First-principles data

At the HSE06 ΔSCF on r2SCAN geometries level, a metal with a share of the trapped electrons at an O vacancy holding one H (charge -1; with two electrons trapped on metals) in In-Ga-Zn oxide (amorphous, 3:2:1 metal atomic ratio) (remark: not checked against measurements; a learned potential made the glass; without the cell's charged background, about 0.2 eV higher per unit of positive charge; most sites may ionize in a larger cell; some sites include a lasting rearrangement of the glass; most sites are probably less stable than at charge +1) shows an avg. ΔBE(Ga 2p) (18 Ga sites, vs. mean Ga BE of the defect-free film) of -0.48 eV, a lowest shift in Ga 2p core-electron binding energy (ΔCEBE) among 18 gallium sites, measured from the gallium mean in the defect-free film of -0.98 eV, a Ga 2p binding energy minus its mean over Ga atoms in the defect-free film, highest of 18 sites where the atom in question is Ga of 0.08 eV, a mean shift in Ga 2p core-electron binding energy (ΔCEBE) across the 13 sites whose first coordination shell is 3 O, measured from the Ga average in the defect-free film of -0.56 eV, a mean shift in Ga 2p core-electron binding energy (ΔCEBE) across the 3 sites whose first coordination shell is 4 O, measured from the Ga average in the defect-free film of -0.15 eV and an avg. ΔBE(In 3d) (39 In sites, vs. mean In BE of the defect-free film) of -0.49 eV.
According to LAK ΔSCF on r2SCAN geometries, a Ga atom (with a share of the trapped electrons; neighbours O at 1.88, 1.95 and 1.99 Å; nearest metal Ga at 2.55 Å; 1.69 Å from the defect) at an O vacancy (charge 0; the missing O was bonded to 1 In and 2 Ga; nearest metals Ga at 1.5 Å, Ga at 1.7 Å, In at 2.3 Å, In at 3.5 Å and In at 3.6 Å) in amorphous In-Ga-O with In:Ga = 1:1 (remark: not checked against measurements; a learned potential made the glass) has a ΔBE(Ga 2p) relative to the Ga mean in the defect-free film of -0.51 eV.